Calculated properties

1. CuAu-ordered Ga0.5Al0.5N: DFT-r2SCAN ρ_calc 4.75 g/cm^3, decomposition energy (negative if stable) 16 meV per atom, cohesive energy (E_coh) 5.12 eV per atom